Fe7Ni (P-6m2) / DFT (PBEsol) / magnetic moment per atom: 0.21 μ_B/atom
NaAg3Fe4F12 (Pm) / DFT (r2SCAN) / magnetic moment per atom: 0.00 μ_B/atom
Al5Co3Rh2 (P-6m2, No. 187) / DFT-LDA / magnetic moment per atom: 0.53 μ_B/atom
antiperovskite PdFe3N, +3% biaxial strain in (001), no Poisson relaxation / TPSS / magnetic moment per atom: 1.68 μ_B/atom
CoIrCuAl (I-4m2) / DFT-LDA / magnetic moment per atom: 0.35 μ_B/atom
ErV2CoH6 (Amm2) / DFT-LDA (remark: not the ground state) / magnetic moment per atom: 0.24 μ_B/atom
Ni2MnAg6O6 (C2/c, No. 15) / PBE+U / magnetic moment per atom: 0.00 μ_B/atom
Pt3FeB4 (Pm, No. 6) / DFT (PBE) / magnetic moment per atom: 0.10 μ_B/atom
Cu2Co (I4/mmm, No. 139), +2% biaxial strain in (110), no Poisson relaxation / DFT (PBEsol) / magnetic moment per atom: 0.54 μ_B/atom
Ni3Fe2Mn (P4/mmm, No. 123) / DFT (PBE) / magnetic moment per atom: 1.47 μ_B/atom
antiperovskite tetracobalt nitride / DFT (PBE) / magnetic moment per atom: 1.26 μ_B/atom
CdMnSe2 (P-3m1) / DFT (PBEsol) (remark: not the ground state) / magnetic moment per atom: 1.23 μ_B/atom
Ru4GeSn (P-6m2, No. 187), at the lattice parameters of Pt4GeSn / DFT (PBE) / magnetic moment per atom: 0.29 μ_B/atom
Fe3Li3TeO8 (R-3m, No. 166) / DFT (PBEsol) / magnetic moment per atom: 0.87 μ_B/atom
VTaSi4 (P2, No. 3) / DFT (PBE) / magnetic moment per atom: 0.00 μ_B/atom
MnNiSb (I-4m2, No. 119), at the lattice parameters of CuMnSb / vdW-DF-cx / magnetic moment per atom: 0.00 μ_B/atom [lab value: unstrained MnNiSb (C1b, F-43m): saturation moment per atom = 1.28 μB]